Calculated properties

We ran HSE06 on the (001) face of tetragonal Al₂GeS (No. 122) (outermost layer a half layer of Al, subsurface GeS, from the bulk band edges) and found that its conduction band minimum below the vacuum level is 4.2 eV.

When the (213̄0) face of hexagonal ZnO (No. 186) (outermost layer ZnO, subsurface Zn₂O₂, from the bulk band edges) is calculated with r2SCAN, the conduction band minimum below the vacuum level is 5.0 eV. When ZnO (wurtzite, P63mc) is measured, the electron affinity is 4.35 eV.

When the (110) face of orthorhombic PuRb₂Cl₅ (No. 62) (outermost layer Cl, subsurface Cl, from the bulk band edges) is calculated with r²SCAN+rVV10, the conduction band minimum below the vacuum level is 4.6 eV.

We ran HSE06 on the (110) face of tetragonal Al₂ZnS₄ (No. 82) (outermost layer a half layer of AlS₂, subsurface ZnAlS₂, from the bulk band edges) and found that its conduction band minimum below the vacuum level is 3.7 eV.

We ran r2SCAN on the (010) surface of BaBOF3 (P21/c) (ending in F over B, from the bulk band edges) and found that its conduction band minimum below the vacuum level is 2.1 eV.

We ran HSE06 on the (011̄2) face of minrecordite (CaZnC₂O₆) (outermost layer a half layer of O, subsurface C, O, a half layer of O and CaZn, from the bulk band edges) and found that its conduction band minimum below the vacuum level is 2.2 eV.

We ran HSE06 on the (101) face of orthorhombic InAgTeSe (No. 24) (outermost layer Te, subsurface In, from the bulk band edges) and found that its conduction band minimum below the vacuum level is 4.7 eV.

When the (001) face of orthorhombic Fe₃MnO₅ (No. 63) (outermost layer O, subsurface Fe, from the bulk band edges) is calculated with r²SCAN+U, the conduction band minimum below the vacuum level is 4.1 eV.

We ran r2SCAN on the (2̄11) face of triclinic Ge₃Si₁₃ (No. 1) (outermost layer GeSi₇, subsurface Ge₂Si₆, from the bulk band edges) and found that its conduction band minimum below the vacuum level is 4.4 eV.

We ran r²SCAN+U on the (001) face of monoclinic FeHP₂O₇ (No. 14) (outermost layer H, subsurface Fe, from the bulk band edges) and found that its conduction band minimum below the vacuum level is 6.8 eV.

We ran HSE06 on the (001) face of tetragonal Ge₃Si (No. 115) (outermost layer Ge, subsurface Si, from the bulk band edges) and found that its conduction band minimum below the vacuum level is 4.0 eV.

We ran HSE06 on the (110) face of tetragonal MnCs₃F₇ (No. 127) (outermost layer a half layer of Cs₂F₂, subsurface Cs, from the bulk band edges) and found that its conduction band minimum below the vacuum level is 2.9 eV.